compound; case; theory; remark; reaction energy (from the separated reactants to the adsorbed products) [eV]
Mo(110) (clean surface); "reaction MoO2Cl2 → MoO2Cl* + Cl* at a full inhibitor layer of acetylacetone (enol) (bound by Hacac → C5H7O2* + ½ H2; 3.3 per nm²), cell footprint 1.54 nm²"; rev-vdW-DF2//r2SCAN+rVV10; not checked against measurements; 0.59